crystal & system & method & remark & result \\
\hline
amorphous Ta2O5 with 4.7 OH per nm² & reaction C4H9S* → C4H8 + S* + H* at a full inhibitor layer of butanethiol (bound by BuSH + OH* → C4H9S* + H2O; 3.1 per nm²), 1.27 nm² cell & transition-state theory on r2SCAN+rVV10 & this method missed its lab check on layers' densities and losses; one patch of a glass that a learned potential made; the slab has a lower form & log10 of the rate coefficient for desorption of the gaseous product in s⁻¹ at 250 °C 12.4 \\
a-SiO2 with an OH site density of 4.1 sites/nm² & reaction [C4H9O3P]H* + RuCp2 → [C4H9O3P]Ru(C5H5)* + CpH (RuCp2 = bis(cyclopentadienyl)ruthenium) at a full inhibitor layer of butylphosphonic acid (bound by BuPO3H2 + OH* → PC4H10O3* + H2O; 3.4 per nm²), less one molecule per cell,, 1.45 nm² periodic slab, gas held at 10 Pa & transition-state theory on r2SCAN+rVV10 & not checked against measurements; one patch of a glass that a learned potential made; the slab has a lower form; with estimated vibrations & log10 of the rate coefficient for desorption of the gaseous product in s⁻¹ at 250 °C 2.5; lg of the reactive collision probability at the surface at 250 °C -17.0 \\
amorphous Si3N4 with 4.3 NH2 and 4.3 NH per nm² & reaction N-H* + WF6 → N-WF5* + HF at a full inhibitor layer of acetic acid (bound by AcOH + NH2* → C2H3O2* + NH3; 4.3 per nm²), 1.16 nm² cell, gas at 10 Pa & transition-state theory on r2SCAN+rVV10 & not checked against measurements; its edge-sharing tetrahedra may be unusually reactive; one patch of a glass that a learned potential made; the slab has a lower form; with estimated vibrations & log10 of the rate coefficient for desorption of the gaseous product in s⁻¹ at 400 °C 11.7; lg of the reactive collision probability at the surface at 400 °C -8.9 \\
a-HfO2 with an OH site density of 6.7 sites/nm² & reaction [C2H5O]* + HfI4 → I* + [C2H5O]HfI3 at a full inhibitor layer of ethanol (bound by EtOH + OH* → C2H5O* + H2O; 5.9 per nm²), 1.19 nm² periodic slab, gas held at 10 Pa & transition-state theory on ωB97M-V//r2SCAN+rVV10 & not checked against measurements; in the adsorbed product the ligand only bridges to the surface; one patch of a glass that a learned potential made; other bonds change too; with estimated vibrations & log10 of the rate coefficient for desorption of the gaseous product in s⁻¹ at 250 °C 9.0 \\